Calculated properties

Q: What does rev-vdW-DF2//r²SCAN+rVV10 give for the reaction [C8H17S]* + MoCl5 → Cl* + [C8H17S]MoCl4* at a full inhibitor layer of 1-octanethiol (bound by OctSH → C8H17S* + ½ H2; 5.9 per nm²) on clean Mo(110) (supercell area of 1.54 nm²) (remark: not checked against measurements; the top may be a constrained point on the way into the layer)?
A: The TS energy relative to separated reactants is 2.16 eV.

Task: estimate the r²SCAN-D4/SMD//B3LYP-D4 with 12 explicit outer waters result for the aqueous equilibrium [Si(OH)4] + C7H6O3 ⇌ [Si(C7H5O3)(OH)3] + H2O (ligand, in any protonation state: salicylate) (remark: not checked against measurements, and ωB97M-V/SMD's mean absolute error on binding constants is 1.8 log units).
Answer: log Keq at 25 °C -3.6

Q: What does RPBE//r²SCAN+rVV10 give for a full inhibitor layer of bis(dimethylamino)dimethylsilane (bound by SiMe2(NMe2)2 → SiC4H12N* + C2H6N*) on pristine TiN(100) (1.78 nm² slab cell, inhibitor loading 1.1 molecules/nm²) (remark: r2SCAN+rVV10 missed its lab check on layers' densities and losses)?
A: The average reaction energy per molecule is 1.01 eV and the re-adsorption reaction energy of the least strongly bound molecule is 1.01 eV.

Q: What does HSE06 give for the point defect Zn_Si in β-Si3N4 (minimum-energy configuration at every charge state) (remark: the supercell may bias an open shell's anisotropy; not checked against measurements)?
A: The algebraically smallest eigenvalue of Pij, the elastic dipole tensor, in the 0 charge state (positive if the crystal expands) is 10.2 eV, the middle principal value of the elastic dipole tensor Pij at q = 0 (positive = expands the crystal) is 13.9 eV and the elastic dipole tensor, max. principal value (q = 0, > 0 for expansion) is 20.1 eV.